Computed values

Sc6CuAuIn4 [I4/mmm], -3% biaxial strain in the (001) plane
functional: DFT-r2SCAN
remark: without LO-TO splitting
top zone-centre optical mode: 257 cm-1